Simulation summary

Task: estimate the rev-vdW-DF2 result for CH3OH* → CH2OH* + H* on the Al-terminated Al3Ti(110) surface (remark: not checked against measurements).
Answer: reaction energy for separately adsorbed reactants and products 0.35 eV